DFT results

We ran r2SCAN on ordered Cs0.75Li0.25SiAsTe (space group No. 160) and found that its max. k_t² is 0.5 %, its piezoelectric coefficient e33 along the direction of its maximum is 0.04 C m⁻², its largest transverse piezoelectric stress coefficient e31,f of a film clamped in plane is 0.07 C m⁻² and its max. harvester FoM e31,f²/ε is 0.1 GPa. When Ti4VCN4 (space group No. 160) is calculated with r2SCAN, the net magnetic moment μ is 0.00 μB per atom. We ran r²SCAN+rVV10 on the (10-1) surface plane of InV3O9 (space group No. 12) and found that its specific surface energy is 0.68 J m-2. When Bi10Ti12O39 (space group No. 143) is calculated with r²SCANh, the enthalpy of formation is -2.45 eV atom⁻¹. When Hg2Se (space group No. 63) is calculated with r²SCAN+D4, the net magnetic moment μ is 0.00 μB per atom. We ran DD-r²SCANH with spin-orbit coupling on ordered Hg0.5Zn0.5BeTe2 (space group No. 25) and found that its theoretical energy gap is 1.92 eV. We ran r2SCAN on Ba3PdSi (space group No. 146) and found that its enthalpy of formation is -0.44 eV atom⁻¹. We ran r2SCAN on CdAsP (space group No. 24) (temperature: 300) and found that its phonon thermal conductivity κph in the direction where it is highest, from the Boltzmann equation with r2SCAN at room temperature is 5.59 W/m·K, its Tr(κL)/3 of the isotopically pure material at room temperature (BTE, r2SCAN functional) is 4.28 W/m·K, its four-phonon (4ph) share of scattering among the phonons responsible for heat transport at room temperature from the Peierls–Boltzmann equation in r2SCAN is 7.6 %, its Λ at κ_cum/κL = 0.5 (r2SCAN phonon BTE, 300 K) is 72.4 nm, its lattice thermal conductivity along the a axis at room temperature from the Boltzmann transport equation with r2SCAN is 3.83 W/m·K and its component of the lattice thermal conductivity tensor along b at room temperature (DFT-r2SCAN, BTE) is 3.29 W/m·K. When WB2S4 (space group No. 166) is calculated with r²SCAN+rVV10, the net magnetic moment μ is 0.00 μB per atom. We ran PBEsol on CaPtGe (space group No. 198) and found that its density ρ is 7.71 g/cm3, its formation energy ΔEcp relative to the most competing phases is 86 meV/atom and its density of states at the Fermi level is 0.208 per eV per atom. When CaCu4Si3 (space group No. 123) is calculated with r2SCAN, the density ρ is 5.20 g/cm3, the formation energy ΔEcp relative to the most competing phases is 60 meV/atom, the crystal binding energy relative to isolated atoms is 4.21 eV atom⁻¹ and the density of states at the Fermi level is 0.33 per eV per atom. When BaY4Ge3Si2O17 (space group No. 2) is calculated with HSE06, the net magnetic moment μ is 0.00 μB per atom. We ran r2SCAN on Nb8InSb (space group No. 166) and found that its net magnetic moment μ is 0.00 μB per atom. Experiment gives SnS2 (CdI2 type, P-3m1) a smallest direct gap of 2.88 eV (single crystal, forbidden direct transitions, optical absorption). Experiment gives SnS2 (α) a density of 4.5 g/cm³. We ran HSE06+D3 on SnS2 (tin(IV) sulfide) (space group No. 166) and found that its theoretical minimum direct band gap is 2.06 eV, its density ρ is 4.60 g/cm3 and its formation energy ΔEcp relative to the most competing phases is -77 meV/atom. We ran PBEsol on the (211) surface of BaPt5Si (space group P4/mmm) and found that its specific surface energy is 0.77 J m-2. We ran r²SCAN+rVV10 on Cs4OF2 (space group Cmmm) and found that its elastic shear modulus is 9 GPa and its Young's modulus is 23 GPa. We ran r2SCAN on HfB2O5 (space group P21/c) (temperature: 300) and found that its phonon thermal conductivity along the c axis at room temperature from r2SCAN Boltzmann transport calculations is 13.67 W/m·K. When ThH2S (space group No. 59) is calculated with r2SCAN, the phonon thermal conductivity κph in the direction where it is highest, from the Boltzmann equation with r2SCAN at room temperature is 19.58 W/m·K. We ran Boltzmann equation in PBEsol on Ag2ZnSnS4 (AZTS) (space group No. 82) (temperature: 300) and found that its PBEsol-BTE ⟨κ_lat⟩ at room temperature is 1.23 W/m·K, its PBEsol Boltzmann-transport lattice thermal conductivity κl along the lowest-κ direction at room temperature is 1.15 W/m·K, its ratio of highest to lowest directional lattice thermal conductivity at room temperature from the Boltzmann transport equation with PBEsol is 1.10, its mean relative phonon linewidth at room temperature (BTE, PBEsol) is 2.75 % and its coherence fraction κC/κL at room temperature (PBEsol, BTE) is 7.49 %. When ordered BiOI0.5Cl0.5 (space group No. 129) is calculated with r²SCAN+rVV10, the volume per atom is 21.5 A^3/atom. When Hg3V2O6 (space group P-1) is calculated with DD-r²SCANH with spin-orbit coupling, the energy by which the lowest direct gap exceeds the band gap with the DD-r2SCANH functional is 0.45 eV. We ran r2SCAN on Tc3N2 (space group R-3m) and found that its net magnetic moment μ is 0.00 μB per atom. We ran r2SCAN on Li3MgHf12N16 (space group No. 38) and found that its volume per atom is 11.1 A^3/atom. We ran r²SCAN+U on ZnNi4O8 (space group No. 44) and found that its elastic shear modulus is 63 GPa and its Young's modulus is 167 GPa.